First-principles data

When the pre-reaction complex of the gas-phase protolysis Al(CH3)2Cl + HCl → Al(CH3)Cl2 + CH4 (calculated as a singlet) is calculated with PBE0-D3(BJ)//ωB97X-D3(BJ) (remark: not checked against measurements), the enthalpy relative to the separated reactants at 298 K is -28.9 kJ/mol.
We ran PBE0-D3(BJ)//ωB97X-D3(BJ) (ωB97X-V for some structures) on the product complex of the gas-phase ligand exchange MoO2(acac)2 + AlH3 → MoH(O)2(acac) + AlH2(acac) (singlet; acac: acetylacetonate) (remark: not checked against measurements) and found that its enthalpy relative to the separated reactants at 298 K is -218.7 kJ/mol.
We ran PBE0-D3(BJ)//ωB97X-D3(BJ) on the reactant complex (RC) for the ligand-exchange reaction MoOCl3 + SiH(CH3)3 → MoH(O)Cl2 + SiCl(CH3)3 in the gas phase (spin doublet) (remark: not checked against measurements) and found that its enthalpy relative to the separated reactants at 298 K is -56.6 kJ/mol.
We ran PBE0-D3(BJ)//ωB97X-D3(BJ) on the product complex of the gas-phase reaction MoO2Br2 + Si(OSiH3)3 → MoOBr2 + Si(O)(OSiH3)3 (doublet; second reactant: a molecular model of an E′ centre, which is a threefold Si with an unpaired electron; surface modeled: silica) (remark: not checked against measurements) and found that its enthalpy relative to the separated reactants at 298 K is -319.3 kJ/mol.
We ran r2SCAN-D4//ωB97X-D3(BJ) on the product complex of the gas-phase protolysis CuCl + HI → CuI + HCl (singlet) (remark: not checked against measurements) and found that its enthalpy relative to the separated reactants at 298 K is -128.2 kJ/mol.
We ran ωB97M-V//ωB97X-D3(BJ) on the reactant complex of the gas-phase ligand exchange Nb((CH3)3CN)(N(CH3)2)3 + AlH3 → NbH((CH3)3CN)(N(CH3)2)2 + AlH2(N(CH3)2) (calculated as a singlet) (remark: not checked against measurements) and found that its enthalpy relative to the separated reactants at 298 K is -153.3 kJ/mol.
When the reactant complex of the gas-phase reaction HfI4 + C6H5OH → Hf(OC6H5)I3 + HI (singlet; second reactant: a molecular model of a phenolic hydroxyl; surface modeled: an oxidised carbon mask, or a resist) is calculated with PW6B95-D3(BJ)//ωB97X-D3(BJ) (remark: not checked against measurements), the enthalpy relative to the separated reactants at 298 K is -51.6 kJ/mol.
We ran PW6B95-D3(BJ)//ωB97X-D3(BJ) on the reactant complex of the gas-phase insertion NbBr5 + SiF2 → Nb(SiBrF2)Br4 (singlet) (remark: not checked against measurements) and found that its enthalpy relative to the separated reactants at 298 K is -40.5 kJ/mol.
When the initial complex formed between Ni(PF3)3 and Si2H6 in the gas phase before the oxidative-addition step that yields Ni(SiH3)2(PF3)3 (calculated as a singlet) is calculated with PW6B95-D3(BJ)//ωB97X-D3(BJ) (remark: not checked against measurements), the enthalpy relative to the separated reactants at 298 K is -70.1 kJ/mol.
We ran ωB97M-V//ωB97X-D3(BJ) on an intermediate of the gas-phase ligand exchange CoCp2 + AlH3 → CoHCp + AlH2Cp (doublet, with both the old and the new bonds) (remark: not checked against measurements) and found that its enthalpy relative to the separated reactants at 298 K is -60.0 kJ/mol.
When the prereactive complex in the gas-phase abstraction reaction of ZnCl2 with SiCl3 forming ZnCl and SiCl4 (spin doublet) is calculated with r2SCAN-D4//ωB97X-D3(BJ) (remark: not checked against measurements), the enthalpy relative to the separated reactants at 298 K is -22.5 kJ/mol.
We ran PBE0-D3(BJ)//ωB97X-D3(BJ) on an intermediate formed when RhCl(PF3)2 undergoes gas-phase ligand exchange with AlH3 to yield RhH(PF3)2 and AlH2Cl (S = 0, new bonds formed and old bonds not yet broken) (remark: not checked against measurements) and found that its enthalpy relative to the separated reactants at 298 K is -242.9 kJ/mol.
We ran PBE0-D3(BJ)//ωB97X-D3(BJ) on the product complex of the gas-phase ligand exchange ScCl3 + AlI3 → ScCl2I + AlClI2 (singlet) (remark: not checked against measurements) and found that its enthalpy relative to the separated reactants at 298 K is -157.2 kJ/mol.
When the encounter complex in the gas-phase silyl-transfer reaction between MoCl4 and Si2H6 yielding Mo(SiH3)Cl3 and SiH3Cl (in the S = 1 spin state) is calculated with ωB97M-V//ωB97X-D3(BJ) (remark: not checked against measurements), the enthalpy relative to the separated reactants at 298 K is -14.1 kJ/mol.
We ran PW6B95-D3(BJ)//ωB97X-D3(BJ) on the product complex of the gas-phase ligand exchange TiF4 + Al(C2H5)3 → Ti(C2H5)F3 + Al(C2H5)2F (singlet) (remark: not checked against measurements) and found that its enthalpy relative to the separated reactants at 298 K is -152.5 kJ/mol.
We ran r2SCAN-D4//ωB97X-D3(BJ) on the product complex of the gas-phase silylation ScCp3 + SiH4 → Sc(SiH3)Cp2 + CpH (singlet) (remark: not checked against measurements) and found that its enthalpy relative to the separated reactants at 298 K is 52.1 kJ/mol.